Simulation summary

strontium dysprosium bismuth oxide Sr2DyBiO6 (space group R-3) by r2SCAN -> electron effective mass in the ab plane 0.59 mₑ, effective electron mass in the c direction 0.63 mₑ